According to r²SCAN, a Ga atom (bonded to 4 O; 3.44 Å from the defect) at interstitial H (charge -1; as a hydroxyl; nearest metals Zn at 2.5 Å, Zn at 2.6 Å, In at 2.6 Å, In at 2.8 Å and Ga at 2.9 Å) in amorphous InGaZnO4 (remark: such values missed their lab check; a learned potential made the glass; metals trap two of the electrons, and in HSE06 such forms are almost never as stable as charge +1; includes a lasting rearrangement of the glass) has a quadrupole coupling C_Q of ⁷¹Ga of -13.8 MHz and a field-gradient asymmetry η of 0.52.